Calculated properties

Crystal, Space group, Case, Theory, Remark, Result
MoN, P63/mmc, +1% [0001] uniaxial strain, GGA-PBEsol, -, lowest zone-center optical phonon frequency (negative if imaginary) 112.9 cm⁻¹
ZrGeSb, P4/nmm, +2% uniaxial strain along [001], r²SCAN, -, lowest zone-center optical phonon frequency (negative if imaginary) 96.19 cm⁻¹
ScZnGaAl, Pmmm, -, HSE06, -, lowest zone-center optical phonon frequency (negative if imaginary) 126.9 cm⁻¹
GeHf2C3, P3m1, -, MACE-MPA-0 (machine-learned potential), -, lowest zone-center optical phonon frequency (negative if imaginary) 24.81 cm⁻¹
VRu2Si, Fm-3m, pressure: 7.5 GPa, SevenNet-0 (machine-learned potential), not the ground state, lowest zone-center optical phonon frequency (negative if imaginary) 85.95 cm⁻¹
Cu5In, C2/m, -, PET-OMat-S (machine-learned potential), -, lowest zone-center optical phonon frequency (negative if imaginary) 74.20 cm⁻¹
Ag2HgSnS2Se2, Fmm2, +1.2% biaxial strain in the (001) plane, r²SCAN, -, lowest zone-center optical phonon frequency (negative if imaginary) 16.83 cm⁻¹
Co4SiGe, Imma, -, GGA-PBEsol, -, lowest zone-center optical phonon frequency (negative if imaginary) 84.74 cm⁻¹
CrB-type ScSi, Cmcm, -, HISS, -, lowest zone-center optical phonon frequency (negative if imaginary) 198.0 cm⁻¹
AgZrTa, Cmme, -, PET-OMAD-S (machine-learned potential), -, lowest zone-center optical phonon frequency (negative if imaginary) 20.84 cm⁻¹
ordered MgScMo0.5W0.5O4, C2/m, pressure: 5 GPa, HSE06, not the ground state, lowest zone-center optical phonon frequency (negative if imaginary) -236.1 cm⁻¹
Ti2FeSn3, Cmmm, -, SevenNet-0 (machine-learned potential), not the ground state, lowest zone-center optical phonon frequency (negative if imaginary) -43.50 cm⁻¹
NbAu4, I4/m, -, HSE06, -, lowest zone-center optical phonon frequency (negative if imaginary) 81.95 cm⁻¹
ordered Ba2AgAs0.5P0.5, P2/m, -, r²SCAN, -, lowest zone-center optical phonon frequency (negative if imaginary) 29.52 cm⁻¹; average lattice thermal conductivity at 300 K 0.861 W/m-K; mean κ_lat of the monoisotopic crystal at T = 300 K 0.862 W/m-K
Ti3Mn, Immm, pressure: 6 GPa, GGA-PBEsol, -, lowest zone-center optical phonon frequency (negative if imaginary) 107.9 cm⁻¹
Na2HgSiS4, I-42m, -, GGA-PBEsol, -, lowest zone-center optical phonon frequency (negative if imaginary) 44.78 cm⁻¹; mean electronic dielectric constant ε_∞ 5.062; directionally averaged long-wavelength refractive index 2.250
Au2ZnSiTe4, I-4, -, PET-OMat-S (machine-learned potential), -, lowest zone-center optical phonon frequency (negative if imaginary) 14.95 cm⁻¹
triclinic CaGe2O5, -, +2% isotropic strain within the (100) plane, GGA-PBEsol, -, lowest zone-center optical phonon frequency (negative if imaginary) 95.06 cm⁻¹
In4AlGaN6, Pm, "[100] axis strained by +2%, remaining dimensions unchanged", HSE06, -, lowest zone-center optical phonon frequency (negative if imaginary) 83.71 cm⁻¹
Al3B2P3As2, R3m, -, HSE06, -, lowest zone-center optical phonon frequency (negative if imaginary) 69.53 cm⁻¹
Ni2SiO4, Fd-3m, -1.6% biaxial strain in the (110) plane, GGA-PBEsol, -, lowest zone-center optical phonon frequency (negative if imaginary) 159.4 cm⁻¹
rhombohedral Sb, -, -, GGA-PBEsol, -, lowest zone-center optical phonon frequency (negative if imaginary) 92.50 cm⁻¹
ZrSe2I2, C2/m, +2% isotropic strain within the (001) plane, MACE-MPA-0+D3(BJ) (machine-learned potential), -, lowest zone-center optical phonon frequency (negative if imaginary) 44.99 cm⁻¹
MgCu4P2, P42/mnm, -2.4% biaxial strain in the (001) plane, GGA-PBEsol, -, lowest zone-center optical phonon frequency (negative if imaginary) 87.66 cm⁻¹
LiPtGa, P63/mmc, on the lattice of ZrPtGa, r²SCAN, -, lowest zone-center optical phonon frequency (negative if imaginary) -90.14 cm⁻¹
SrNi2As2, I4/mmm, +3% biaxial strain in the (100) plane, HSE06, -, lowest zone-center optical phonon frequency (negative if imaginary) -50.77 cm⁻¹
Cu2SnBr6, R-3, pressure: 4 GPa, rVV10, -, lowest zone-center optical phonon frequency (negative if imaginary) 39.88 cm⁻¹
CdSc2Se4, P-42m, on the lattice of CdGa2Se4, r²SCAN, -, lowest zone-center optical phonon frequency (negative if imaginary) 36.67 cm⁻¹; mean electronic dielectric constant ε_∞ 6.357; directionally averaged long-wavelength refractive index 2.521; birefringence (n_e − n_o) 0.007
TaAgGa2, P4/mmm, -, HSE06, -, lowest zone-center optical phonon frequency (negative if imaginary) 98.03 cm⁻¹
YAsO3, R3m, -, GGA-PBEsol, -, lowest zone-center optical phonon frequency (negative if imaginary) 133.1 cm⁻¹; mean electronic dielectric constant ε_∞ 3.492; directionally averaged long-wavelength refractive index 1.869; birefringence (n_e − n_o) -0.090
In3Al3NP5, P3m1, +1% [1-100] uniaxial strain, GGA-PBEsol, -, lowest zone-center optical phonon frequency (negative if imaginary) 36.82 cm⁻¹
Ba3MgO, Pm-3m, "ε_biax = +2% in the (001) plane, all other strains zero", GGA-PBEsol, -, lowest zone-center optical phonon frequency (negative if imaginary) -52.06 cm⁻¹